| Formula | System | Theory | Net spin on all the Hf atoms [electrons] | Net spin on all the O atoms [electrons] | Net spin on all the W atoms [electrons] |
|---|---|---|---|---|---|
| monoclinic HfO2 | vacancy on the Hf sublattice next to a W atom occupying a Hf lattice site, charge -3, spin 1/2, about C1 symmetry | DD-PBE0 on HSE06 geometries | 0.04 | 0.23 | 0.72 |